First-principles data

| Formula | Space group | System | Theory | Remark | Computed band gap [eV] | experiment |
|---|---|---|---|---|---|---|
| Ti3AgS3 | P63/mmc | - | PBE | - | 0.00 | - |
| Ge5Si3C2 | R3m | - | GFN1-xTB (tight binding) | - | 0.00 | - |
| Ba3SrSi8 | R32 | +1.6% biaxial strain in the (11-20) plane, other dimensions held | PBEsol | - | 0.00 | - |
| cobalt (Co) | Fm-3m | at 10 GPa | r2SCAN | - | 0.00 | Co (A1, Fm-3m) at ambient pressure: band gap = 0 eV (metallic, no gap) |
| Rh4PAs | R-3m | - | LDA | - | 0.00 | - |
| SnSTe | - | sheet | HSE06 | - | 0.00 | - |
| wurtzite aluminium phosphide | P63mc | at 1 GPa | PBEsol | - | 1.81 | AlP (F-43m) at ambient pressure: band gap = 2.42 eV (298 K) |
| Ge2C | P3m1 | - | revPBE | - | 0.00 | - |
| KSrHfBiO6 | F-43m | +2.25% biaxial strain in the (001) plane | r2SCAN | - | 1.62 | - |
| ScCu2GaO4 | P-3m1 | +0.8% uniaxial strain along [0001] | HSE06 | - | 2.51 | - |
| zinc silicon nitride (ZnSiN2) | P3m1 | - | revPBE+D3(BJ) | - | 0.86 | - |
| FeMnNi2 | P3m1 | on the lattice of FePtNi2 | PW91 | - | 0.00 | - |
| Ba3SrO4 | Pm-3m | - | r2SCAN | - | 2.51 | - |
| GaAlN2 | P3m1 | +4.5% biaxial strain in the (0001) plane, other dimensions held | PBE | - | 2.19 | - |
| HgZnTe2 | R3m | - | PBEsol0 | - | 1.44 | - |
| Li2CoCl4 | Cmmm | - | PBE | doubtful: the cells may differ in a second way, such as a distortion that only some of them made, so their differences needn't come from the stated change | 0.32 | - |
| CaTiO3 | P4mm | on the lattice of PbTiO3 | GW (G₀W₀@PBE) | - | 4.38 | unstrained CaTiO3 (Pnma): band gap = 3.4 eV (ceramic, approximate) |
| Si5CGe4 | Imm2 | - | r2SCAN+rVV10 | - | 0.00 | - |
| Al2AsSb | R3m | -0.75% biaxial strain in the (0001) plane | r2SCAN | - | 0.94 | - |
| Zn3S2Se | Imm2 | - | GLLB-SC | - | 3.11 | - |
| zinc-blende ZnSe | F-43m | - | GW (G₀W₀@PBEsol) | - | 2.06 | band gap = 2.58 eV (sphalerite, at Γ) |
| KLaTe2 | R-3m | +3% uniaxial strain along [1-100] | PBE | - | 1.68 | - |
| zinc metasilicate ilmenite | - | - | vdW-DF2 | - | 4.14 | - |
| Mn2Fe3Ni5 | P2/m | +3% biaxial strain in the (001) plane, other dimensions held | PBE | - | 0.00 | - |